DFT results

With PBE0-D3(BJ)/SMD//B3LYP-D4 with no outer waters and a literature proton hydration energy, we obtain for the dissociation of aqueous [Mg(C6H4O2)(H2O)4] into [Mg(C6H4O2)(OH)(H2O)2]⁻, H⁺ and H2O (ligand, in any protonation state: catecholate) (remark: the same calculation in ωB97M-V/SMD missed its lab check; the method's mean absolute error on like measurements is 4.1 log units) a pKa at 25 °C of 15.5.

With ωB97M-V/C-PCM//B3LYP-D4 with no outer waters and a literature proton hydration energy, we obtain for the aqueous equilibrium [V(NH3)(H2O)5]³⁺ ⇌ [V(NH3)(OH)(H2O)4]²⁺ + H⁺ (remark: the same calculation in ωB97M-V/SMD missed its lab check) a pKa at 25 °C of -13.5.

Calculations on the dissociation step [Ca(C2H7O7P2)(H2O)5]⁺ = [Ca(C2H6O7P2)(H2O)5] + H⁺ (aqueous) (ligand, in any protonation state: 1-hydroxyethane-1,1-diphosphonate) with LC-ωPBE-D3(BJ)/SMD//B3LYP-D4 with no outer waters and a literature proton hydration energy (remark: the same calculation in ωB97M-V/SMD missed its lab check; the method's mean absolute error on like measurements is 4.1 log units) yield a pKa at 25 °C of 1.3.

Calculations on the reaction [In(C3H4N2)2(H2O)4]³⁺ ⇌ [In(C3H4N2)2(OH)(H2O)3]²⁺ + H⁺ in aqueous solution (ligand, in any protonation state: imidazole) with ωB97M-V/C-PCM//B3LYP-D4 with no outer waters and a literature proton hydration energy (remark: the same calculation in ωB97M-V/SMD missed its lab check) yield a pKa at 25 °C of -6.9.

With ωB97M-V/C-PCM//B3LYP-D4 with no outer waters and a literature proton hydration energy, we obtain for the loss of H⁺ from the neutral complex [Ca(C4H4O6)(H2O)5] to give [Ca(C4H4O6)(OH)(H2O)4]⁻ in water (ligand, in any protonation state: L-tartrate) (remark: the same calculation in ωB97M-V/SMD missed its lab check) a pKa at 25 °C of 14.8.

Calculations on the dissociation of aqueous [Hf(C2O4)2(H2O)4] into [Hf(C2O4)2(OH)(H2O)2]⁻, H⁺ and H2O (ligand, in any protonation state: oxalate) with LC-ωPBE-D3(BJ)/SMD//B3LYP-D4 with no outer waters and a literature proton hydration energy (remark: the same calculation in ωB97M-V/SMD missed its lab check; the method's mean absolute error on like measurements is 4.1 log units) yield a pKa at 25 °C of -1.5.

Calculations on the loss of H⁺ from the neutral complex [MoOF(OH)2(H2O)2] to give [MoOF(OH)3(H2O)]⁻ in water with r²SCAN-D4/SMD//B3LYP-D4 with 12 explicit outer waters (remark: the same calculation in ωB97M-V/SMD missed its lab check; the method's mean absolute error on like measurements is 2.6 log units) yield a pKa at 25 °C of 4.7.

With PBE0-D3(BJ)/SMD//B3LYP-D4 with 12 explicit outer waters, we obtain for [Ce(C2H5O7P2)(H2O)6](aq) ⇌ [Ce(C2H4O7P2)(H2O)4]⁻(aq) + 2 H2O + H⁺(aq) (ligand, in any protonation state: 1-hydroxyethane-1,1-diphosphonate) (remark: the same calculation in ωB97M-V/SMD missed its lab check; the method's mean absolute error on like measurements is 2.2 log units) a pKa at 25 °C of 3.9.

Calculations on the dissociation equilibrium [Bi(C2H3O2)(H2O)6]²⁺ ⇄ H⁺ + [Bi(C2H3O2)(OH)(H2O)4]⁺ + H2O in aqueous medium (ligand, in any protonation state: acetate) with r²SCAN-D4/SMD//B3LYP-D4 with no outer waters and a literature proton hydration energy (remark: the same calculation in ωB97M-V/SMD missed its lab check; the method's mean absolute error on like measurements is 4.0 log units) yield a pKa at 25 °C of 0.6.

With LC-ωPBE-D3(BJ)/SMD//B3LYP-D4 with no outer waters and a literature proton hydration energy, we obtain for the equilibrium [Cr(C2H8NO)(OH)(H2O)4]³⁺ ⇌ [Cr(C2H6NO)(H2O)4]²⁺ + H2O + H⁺ in aqueous solution (ligand, in any protonation state: ethanolamine) (remark: the same calculation in ωB97M-V/SMD missed its lab check; the method's mean absolute error on like measurements is 4.1 log units) a pKa at 25 °C of -2.3.

With PBE0-D3(BJ)/SMD//B3LYP-D4 with 12 explicit outer waters, we obtain for the reaction [Ca(C4H5O6)(H2O)7]⁺ ⇌ [Ca(C4H4O6)(H2O)5] + 2 H2O + H⁺ in aqueous solution (ligand, in any protonation state: L-tartrate) (remark: the same calculation in ωB97M-V/SMD missed its lab check; the method's mean absolute error on like measurements is 2.2 log units) a pKa at 25 °C of -3.8.

Calculations on the equilibrium [Pb(H2PO4)(H2O)4]⁺ + H2O ⇌ [Pb(HPO4)(H2O)5] + H⁺ in aqueous solution (ligand, in any protonation state: phosphate) with ωB97M-V/SMD//B3LYP-D4 with 12 explicit outer waters (remark: this method missed its lab check; the method's mean absolute error on like measurements is 1.6 log units) yield a pKa at 25 °C of 1.8 and a standard Gibbs energy of reaction at 25 °C of 10.0 kJ/mol.

With r²SCAN-D4/SMD//B3LYP-D4 with 12 explicit outer waters, we obtain for the proton dissociation step [Pb(C6H5N3)(H2O)4]^2+ <=> [Pb(C6H4N3)(H2O)4]^+ + H^+ in water (ligand, in any protonation state: benzotriazole) (remark: the same calculation in ωB97M-V/SMD missed its lab check; the method's mean absolute error on like measurements is 2.6 log units; a structure keeps a stray imaginary mode) a pKa at 25 °C of 3.9.

Calculations on the reaction [Fe(C3H4N2)2(H2O)4]³⁺ ⇌ [Fe(C3H4N2)2(OH)(H2O)3]²⁺ + H⁺ in aqueous solution (ligand, in any protonation state: imidazole) with ωB97M-V/C-PCM//B3LYP-D4 with no outer waters and a literature proton hydration energy (remark: the same calculation in ωB97M-V/SMD missed its lab check) yield a pKa at 25 °C of -10.1.

Calculations on the aqueous equilibrium [Ga(C10H13N2O8)(H2O)] ⇌ [Ga(C10H12N2O8)]⁻ + H2O + H⁺ (ligand, in any protonation state: ethylenediaminetetraacetate) with ωB97M-V/C-PCM//B3LYP-D4 with no outer waters and a literature proton hydration energy (remark: the same calculation in ωB97M-V/SMD missed its lab check) yield a pKa at 25 °C of -6.7.

With r²SCAN-D4/SMD//B3LYP-D4 with 12 explicit outer waters, we obtain for the dissociation step [Mg(NO3)(H2O)5]⁺ = [Mg(NO3)(OH)(H2O)4] + H⁺ (aqueous) (ligand, in any protonation state: nitrate) (remark: the same calculation in ωB97M-V/SMD missed its lab check; the method's mean absolute error on like measurements is 2.6 log units) a pKa at 25 °C of 5.5.

Calculations on the reaction [BaF(H2O)7]⁺ ⇌ [BaF(OH)(H2O)4] + 2 H2O + H⁺ in aqueous solution with ωB97M-V/C-PCM//B3LYP-D4 with no outer waters and a literature proton hydration energy (remark: the same calculation in ωB97M-V/SMD missed its lab check) yield a pKa at 25 °C of 17.1.

Calculations on the loss of H⁺ from the neutral complex [Sn(H3SiO4)(OH)3(H2O)2] to give [Sn(H3SiO4)(OH)4(H2O)]⁻ in water (ligand, in any protonation state: silicate) with ωB97M-V/C-PCM//B3LYP-D4 with no outer waters and a literature proton hydration energy (remark: the same calculation in ωB97M-V/SMD missed its lab check) yield a pKa at 25 °C of 2.4.

Calculations on the proton dissociation step [Ce(C2HO4)(H2O)7]^2+ <=> [Ce(C2O4)(H2O)7]^+ + H^+ in water (ligand, in any protonation state: oxalate) with r²SCAN-D4/SMD//B3LYP-D4 with 12 explicit outer waters (remark: the same calculation in ωB97M-V/SMD missed its lab check; the method's mean absolute error on like measurements is 2.6 log units; Ce's f orbital was held fixed, which can move it by several kJ/mol) yield a pKa at 25 °C of -1.5.

With ωB97M-V/C-PCM//B3LYP-D4 with no outer waters and a literature proton hydration energy, we obtain for the proton dissociation step [Sc(C2H5NO2)(OH)(H2O)4]^2+ <=> [Sc(C2H4NO2)(OH)(H2O)4]^+ + H^+ in water (ligand, in any protonation state: glycinate) (remark: the same calculation in ωB97M-V/SMD missed its lab check) a pKa at 25 °C of 0.6.

Calculations on the reaction [Ce(H2PO4)2(H2O)6]⁺ ⇌ [Ce(HPO4)(H2PO4)(H2O)4] + 2 H2O + H⁺ in aqueous solution (ligand, in any protonation state: phosphate) with ωB97M-V/C-PCM//B3LYP-D4 with no outer waters and a literature proton hydration energy (remark: the same calculation in ωB97M-V/SMD missed its lab check) yield a pKa at 25 °C of 6.2.